Calculated properties

According to r²SCAN with HSE06 band edges, W_Pb in Pb2ZrTiO6 [R3m] (3a site, 9-fold coordinated by O, average neighbour distance 2.77 Å, with elemental reservoirs) (remark: not checked against measurements) has a defect formation energy with E_F halfway between the VBM and CBM of -0.17 eV and a ground-state defect charge for E_F − E_V = E_g/2 of 4 e. According to HSE06, N on C's site in 4H-SiC [P63mc] (on the 2b site with 4 Si neighbours at a mean 1.88 Å, with the pure elements as reservoirs) (remark: not checked against measurements) has a defect formation energy with E_F halfway between the VBM and CBM of -1.10 eV, a ground-state defect charge for E_F − E_V = E_g/2 of 1 e and a defect formation energy of the +1 charge state for E_F at the valence band edge of -2.67 eV. According to HSE06, Si_Zr in HfZrO4 [P-1] (ordered alloy, chemical potentials referenced to the elemental phases) (remark: a hybrid suits this metal reservoir poorly; not checked against measurements) has a defect formation energy with E_F halfway between the VBM and CBM of 4.66 eV, a ground-state defect charge for E_F − E_V = E_g/2 of 0.00 e, a defect formation energy of the +4 charge state for E_F at the valence band edge of 0.95 eV, a defect formation energy of the +2 charge state for E_F at the valence band edge of 2.20 eV, a defect formation energy of the 0 charge state for E_F at the valence band edge of 4.66 eV and a defect formation energy of the -1 charge state for E_F at the valence band edge of 9.37 eV. According to r²SCAN with HSE06 band edges, Sc_Si in Si2ON2 [Cmc21] (using elemental reference phases for the atomic chemical potentials) (remark: not converged with the cell's size; not checked against measurements) has a defect formation energy with E_F halfway between the VBM and CBM of 0.13 eV and a ground-state defect charge for E_F − E_V = E_g/2 of -1 e. At the HSE06 level, As_Te in ZnTe (using elemental reference phases for the atomic chemical potentials) (remark: not checked against measurements) shows a defect formation energy with E_F halfway between the VBM and CBM of 0.60 eV, a ground-state defect charge for E_F − E_V = E_g/2 of -1 e, a defect formation energy of the 0 charge state for E_F at the valence band edge of 1.54 eV and a defect formation energy of the -1 charge state for E_F at the valence band edge of 1.76 eV. At the r²SCAN with HSE06 band edges level, Cl_O in anatase TiO2 [I41/amd] (using elemental reference phases for the atomic chemical potentials) (remark: not converged with the cell's size; not checked against measurements) shows a defect formation energy with E_F halfway between the VBM and CBM of 2.08 eV and a ground-state defect charge for E_F − E_V = E_g/2 of 1 e. At the rev-vdW-DF2 with HSE06 band edges level, W on Cu's site in Cu2O [Pn-3m] (with the pure elements as reservoirs) (remark: not checked against measurements) shows a defect formation energy with E_F halfway between the VBM and CBM of 1.88 eV and a ground-state defect charge for E_F − E_V = E_g/2 of 1 e. According to rev-vdW-DF2 with HSE06 band edges, N_O in tetragonal BaTiO3 (2c site, 2 titanium neighbours, average distance 1.99 Å, chemical potentials fixed at the pure-element values) (remark: the perfect host is probably unstable at 0 K; not checked against measurements) has a defect formation energy with E_F halfway between the VBM and CBM of 4.82 eV and a ground-state defect charge for E_F − E_V = E_g/2 of -1 e.